DFT results

* monoclinic Ru3RhAl8 (C2/m): vdW-DF-C09 average DOS within approximately ±0.4 eV of the Fermi level 0.339 states/eV per atom
* hexagonal Ta4GaGeC2 (P-6m2), Zr_Ta center (site 2 of 2), 1 in every 16 substituted: r2SCAN average DOS within approximately ±0.4 eV of the Fermi level 0.389 states/eV per atom
* orthorhombic Mn2ReCdGe2 (Cccm): HSE06 average DOS within approximately ±0.4 eV of the Fermi level 0.357 states/eV per atom, DOS spin polarization near EF -59.78 %, largest local magnetic moment (spin contribution) 4.177 Bohr magnetons, ΔE_mix vs. P6/mmm Mn3CdGe2 and P6/mmm Re3CdGe2 -63.46 meV atom⁻¹
* orthorhombic Pd6AgGa2 (Fmmm): optB88-vdW average DOS within approximately ±0.4 eV of the Fermi level 0.372 states/eV per atom
* AuCuSn2 (P1), neutral Cu interstitial, 24-atom cell: WC average DOS within approximately ±0.4 eV of the Fermi level 0.364 states/eV per atom
* La2Ni3Ga2 (P21/m), Al substituting for Ga, 1 in 8: PBEsol average DOS within approximately ±0.4 eV of the Fermi level 0.672 states/eV per atom
* tetragonal Ti4O5 (I4/m), Ta_Ti center, with 25% tantalum: v2-sregTM average DOS within approximately ±0.4 eV of the Fermi level 0.416 states/eV per atom
* 1T-HfTe2 (P-3m1), Ir substituting for Hf, 1 in 9: r²SCAN+rVV10 average DOS within approximately ±0.4 eV of the Fermi level 0.214 states/eV per atom
* rhombohedral TiNi3Si8 (R-3m): MS0 average DOS within approximately ±0.4 eV of the Fermi level 0.359 states/eV per atom
* monoclinic VPd6CuAu (Cm): r2SCAN average DOS within approximately ±0.4 eV of the Fermi level 0.810 states/eV per atom, DOS spin polarization near EF 32.30 %, largest local magnetic moment (spin contribution) 1.589 Bohr magnetons
* ZnGa8Al2 (P4/mmm), neutral Al vacancy, 33-atom cell: r²SCAN+SOC average DOS within approximately ±0.4 eV of the Fermi level 0.363 states/eV per atom
* trigonal ZrPt2Se6 (P-3m1): r²SCAN+D3(BJ) average DOS within approximately ±0.4 eV of the Fermi level 0.127 states/eV per atom
* tetragonal IrIn5 (I4/mcm): BEEF-vdW average DOS within approximately ±0.4 eV of the Fermi level 0.370 states/eV per atom
* trigonal HfMoN2 (P312), vanadium atom occupying a molybdenum lattice site (site 3 of 3), 1 in every 9 substituted: v2-sregTM average DOS within approximately ±0.4 eV of the Fermi level 0.345 states/eV per atom
* Nb4IrPd3Si4 (Pm), Zr substituting for Nb (site 3 of 4), 1 in 8: r2SCAN average DOS within approximately ±0.4 eV of the Fermi level 0.494 states/eV per atom
* hexagonal TaMoSi (P-62m), Sb_Si center (6-fold site), 1 in every 9 substituted: r²SCAN+SOC average DOS within approximately ±0.4 eV of the Fermi level 0.325 states/eV per atom